Calculations on the aqueous cleavage of the Sn-O bond of Sn(OH)3-OGa(OH)2(H2O) (a cluster model of an oxide of In, Ga, Zn or Sn, such as IGZO or ITO) by water (3 further explicit waters, in pure water, hydrolysis) with PBE0-D3(BJ)/SMD//B3LYP-D4 (remark: this method missed its lab check; includes the metal's uptake of water; the metal may hold too few waters; forms with a further bridge, which can be much lower, were left out) yield a ΔGRC relative to isolated reactants (T = 25 °C) of -54.7 kJ/mol, a free energy barrier to Sn–O bond breaking measured from the isolated reactants at 25 °C of -17.3 kJ/mol and a ΔG of the product complex vs. separated reactants (25 °C) of -35.3 kJ/mol.
With RPBE//rev-vdW-DF2, we obtain for the reaction Ru(CH3)Cp(CO)2(g) + 5 NH3(g) → Ru(s) + 5 HCN(g) + 2 CO(g) + 7 H2(g) + CH4(g) (remark: this method missed its lab check, putting depositions too far uphill) a reaction energy without zero-point or thermal corrections of 10.20 eV, a reaction Gibbs energy at 200 °C with all gaseous species at partial pressures of 1 bar of 2.56 eV, a reaction Gibbs energy at 300 °C with all gaseous species at partial pressures of 1 bar of 1.34 eV and a reaction Gibbs energy at 400 °C with all gaseous species at partial pressures of 1 bar of 0.12 eV.
With PBEsol on r2SCAN+rVV10 geometries, we obtain for a shorted capacitor of wurtzite AlN (0001) between C-ended TiC(111) electrodes (8 cation planes thick, rock-salt TiC strained to fit the film, abrupt single-domain model) (remark: the same calculation in HSE06 missed its lab check) a Φn (P pointing away from the interface) of 1.04 eV, a conduction-band offset from the electrode Fermi level (P toward the interface) of 3.46 eV, an EF − EV at the interface that the polarisation points away from of 3.25 eV and a p-type Schottky barrier with polarisation pointing towards the interface of 0.83 eV.
With RPBE-D3//r2SCAN+rVV10, we obtain for H2S adsorbed on the amorphous Ta2O5 surface carrying 4.7 OH per square nanometre (coverage 0.79 per nm², intact) (remark: not checked against measurements; one small patch, and a learned potential made the glass; the surface is metastable, as it has a lower form) a ΔE_ads (negative means binding) of -0.52 eV.
Calculations on rutile TiO2 with 1 Ca for Ti and 2 Ta for Ti in 8 formula units (lowest arrangement found, stress-free, space group Cm, the ideal rutile cell's axes a ≤ b) with PBEsol (remark: not checked against measurements; undoped rutile TiO2 comes out much too soft; includes local shifts around the defects) yield a mean polar off-centring of titanium along the a axis of 0.079 Å, a mean polar off-centring of titanium along the b axis of 0.079 Å and a c component of the average Ti polar displacement of 0.050 Å.
With HSE06//r2SCAN+rVV10, we obtain for AlN(10-10), with one NH2 on each top Al and one H on each top N (0.93 nm² cell) a HOMO level of the slab's upper half relative to vacuum of -5.93 eV and a LUMO level of the upper half of the slab relative to vacuum of -1.02 eV.
With a collision-limit estimate on ωB97M-V//PBE0-D3(BJ), we obtain for the gas-phase reaction [InH2(SH)]2 → 2 InH2(SH) (remark: not checked against measurements) an upper-bound log10 k(p→∞) at 200 °C, with k in s⁻¹ of 3.7, an upper-bound log10 k(p→∞) at 300 °C, with k in s⁻¹ of 6.3 and an upper-bound log10 k(p→∞) at 400 °C, with k in s⁻¹ of 8.1.
Calculations on Si substituting for Cu at the coincidence interface of Al-terminated θ-CuAl2(001) with two sheets of graphene (one solute atom per 1.08 nm², matched at 3:20 surface cells, rotated by 15°, graphene strained by 3.5% and -0.4%) with r2SCAN+rVV10 (remark: the same calculation in r2SCAN missed its lab check; an idealized interface, with no sites tried inside the graphene) yield a Rice-Wang change in work of separation per solute atom, solute on the CuAl2 fracture surface (negative if embrittling) of 0.00 eV and a shift in the work of separation per unit interface area due to segregation, for cleavage leaving the solute on CuAl2 of 0.00 J/m2.
With DD-PBE0 on HSE06 geometries, we obtain for the point defect Mg_Al in α-Al2O3 (R-3c) (charge 0, spin 1/2, about C1 symmetry) a net unpaired spin on all aluminum atoms combined of -0.02 electrons, a net unpaired spin on all magnesium atoms combined of 0.00 electrons and a net unpaired spin on all oxygen atoms combined of 1.02 electrons.
Calculations on an isolated pair of neutral N and Sn atoms (lowest electronic state found, head-on collision, by centre-of-mass energy) with scalar-relativistic ωB97M-V (remark: not checked against measurements) yield a distance of closest approach at 1000 eV of 0.4486 Å and a distance of closest approach at 3000 eV of 0.2871 Å.
With PBEsol, we obtain for the band of the scissor of CH2 bonded to C and N (mixed with the antisymmetric deformation of CH3 bonded to C; 3 modes per cell) at the reacting site after the step Ge-H* + Hf(NEtMe)4 → Ge-Hf(NEtMe)3* + HNEtMe on Ge(100)-(2×1), with one H on each dimer atom (1.3 nm² cell) (remark: the product may have lower forms) an ω_harm (intensity-weighted mean) of 1419 cm-1.
With RPBE ΔSCF on r2SCAN+rVV10 geometries, we obtain for a C atom (in CF; bonded to F, and to 2 Si and Ni of the surface) of reacted CF2 (split into CF (on Ni and Si) and F (on Si)) on bare NiSi (010) substrate (Pnma axes, b < a, c) (coverage 0.89 per nm²) (remark: not checked against measurements; the thin slab distorts; the surface is metastable, as it has a lower form; other products may be lower) a C 1s binding energy shift relative to C bonded to 2 F in gas-phase CF2, with the work function of the adsorbate-free surface added of -8.98 eV.
With RPBE on r2SCAN+rVV10 geometries, we obtain for a shorted metal-ferroelectric-metal structure of Pca2_1 Hf0.5Zr0.5O2(001) with Ti-terminated TiN(111) as top and bottom electrodes (8 cation planes thick, ordered alloy, rock-salt TiN strained to fit the film, abrupt single-domain model, polarization counted from cubic fluorite, with 1/2 O removed for each outermost cation at its top interface, polarized away from the top interface) (remark: not checked against measurements; the film became distorted at an interface) an out-of-plane electric field in the film (negative when opposite to the polarization) of -2.7 MV/cm.
With CCSD(T)//ωB97X-D3(BJ), we obtain for the gas-phase dissociative ionization e⁻ + Ir(CO)(CNMe) → Ir(CO)⁺ + CNMe + 2 e⁻ (CNMe: methyl isocyanide) (remark: not checked against measurements) a thermochemical onset at 0 K of 10.96 eV.
Calculations on the perovskite polymorph of BaZrO3 ((110) film at 0% biaxial strain, space group C2/c, pseudocubic axes a ≤ b, single domain at 0 K and fixed strain) with r2SCAN+rVV10 with PBEsol's Born charges and ε∞ (remark: not checked against measurements; its symmetry isn't settled) yield an out-of-plane dielectric constant between fields of ±1 MV/cm of 50.1, an induced OOP polarization at a bias field of 1 MV/cm of 4.35 μC cm⁻² and an electrostatic energy density stored at 1 MV/cm along the film normal of 2.16 J/cm³.
Calculations on the gas-phase reaction MoOF4 + Si(OOH)(OSiH3)3 → Mo(OOSi(OSiH3)3)(OH)F4 (second reactant: a molecular model of a hydroperoxide; surface modeled: silica) with ωB97X-D3(BJ) yield a ΔSr(T = 298 K, P = 1 bar) of -198.7 J/(mol K) and a ΔZPVE from reactants to products of 3.9 kJ/mol.
Calculations on the band of the symmetric Ti-O stretch of O bonded to three Ti (mixed with the motion of the slab's own bonds; the 2nd highest in wavenumber of 3 such; 11 modes per cell) on TiN(111), with a full layer of O in the places of the next N (0.9 nm² cell) with rev-vdW-DF2 (remark: an idealized termination) yield a mean length of the bonds involved in the stretch of 1.963 Å.
Calculations on the reaction AsH3(g) → AsH2* + H* (dissociative adsorption) at neighbouring atoms of two dimers in one row (bare Si and bare Si) on Si(001)-(2×1) with all other surface sites capped by H (2.36 nm² cell) with r2SCAN+rVV10 yield a d(As-Si) of the new bond, product of 2.38 Å and a d(H-Si) of the new bond, product of 1.49 Å.
Calculations on an In atom (bonded to 5 O; 3.18 Å from the defect) at interstitial H (charge -1; as a hydroxyl; nearest metals Ga at 2.4 Å, Zn at 2.6 Å, Zn at 2.6 Å, In at 2.8 Å and Ga at 2.9 Å) in amorphous multicomponent oxide with In, Ga and Zn cations in a mole ratio of 2:2:1 with HSE06 on r2SCAN geometries (remark: such values missed their lab check, which had only other elements; a learned potential made the glass; it may ionize in a larger cell; metals trap two of the electrons, and in HSE06 such forms are almost never as stable as charge +1; the sign means little, as η is near 1) yield a ¹¹⁵In nuclear quadrupole coupling constant (C_Q) of 229 MHz.
With r²SCAN, we obtain for o-HfO2 (Pca2₁, polar) ((001) film at -3% biaxial strain, single domain, axis 1 the long one and 3 along the polarization as counted from fluorite) (remark: not checked against measurements) a d33,f (clamped film, out-of-plane) of -0.70 pm/V.
Calculations on the reaction Ru(tmm)(CO)3 → Ru(tmm)(CO)2* + CO (Ru(tmm)(CO)3 = tricarbonyl(trimethylenemethane)ruthenium) at a full inhibitor layer of butyl(dimethylamino)dimethylsilane (bound by SiMe2(nBu)(NMe2) + H* → SiC6H15* + C2H7N; 2.1 per nm²), less one molecule per cell, on a-SiO2 with a surface OH coverage of 4.1 per nm² (1.45 nm² cell, gas at 10 Pa) with transition-state theory on rev-vdW-DF2//r2SCAN+rVV10 (remark: not checked against measurements; one patch of a glass that a learned potential made; the slab has a lower form; with estimated vibrations) yield a log10 of the rate constant from the adsorbed state in s⁻¹ at 250 °C of -4.8.
With r2SCAN with half a core hole, we obtain for an O atom (neighbours Ga at 1.85 Å (which has 4 O), Ga at 1.99 Å (5 O), In at 2.24 Å (6 O), In at 2.47 Å (6 O); 2.54 Å from the defect) at an O vacancy (charge +2; the missing O was bonded to 1 In and 2 Ga; nearest metals Ga at 2.1 Å, In at 2.4 Å, Ga at 2.5 Å, Ga at 3.2 Å and Ga at 3.4 Å) in amorphous In-Ga-Zn oxide (In:Ga:Zn = 1:2:1) (1 eV broadening, energy scale calibrated to ZnO's measured peak) (remark: such values missed their lab check; a learned potential made the glass) an oxygen K-edge photoabsorption onset (defined by σ reaching 0.25 Mb) of 532.27 eV, a spectral centroid Ec of the oxygen K-edge absorption in the range 528 to 548 eV of 538.80 eV, an O K-edge XAS peak position (1st of 3 peaks) of 534.4 eV, an energy of the 2nd of 3 maxima in the oxygen K-edge X-ray absorption spectrum of 540.1 eV and an O K-edge photoabsorption peak location (no. 3 of 3) of 546.3 eV.
Calculations on a normal Si-Si bond close to the Si(001)/SiO2 interface in model 3 (1.6 Å into the Si from interface 1, total charge 0, reaction: Si-Si + H2 → Si-H + H-Si) with r2SCAN + transition-state theory with a kT/h prefactor (remark: one path at one site in one model; not checked against measurements) yield a zero-point-corrected log10 of the reverse reaction rate in s⁻¹ at 125 °C of -5.9 and a zero-point-corrected log10 of the reverse reaction rate in s⁻¹ at 400 °C of 2.0.
With rev-vdW-DF2, we obtain for NH2NH on (111)-oriented iridium with a preadsorbed MeCp density of 1.2 × 10¹⁴ cm⁻² (1.61 nm² cell) (remark: this method missed its lab check on clean surfaces) a ΔEf [NH3(g)/H2(g) reference] of 0.68 eV.